compound; space group; method; result
Li2CeSbS4; Imma; hybrid DFT (HSE06); calculated E_g (direct) 2.54 eV
BaLaAu10; Pmmm; DFT (r2SCAN); "Au 5d electron count per atom (filled states) 9.7; centroid of the occupied Au 5d PDOS (E_F = 0) -4.66 eV"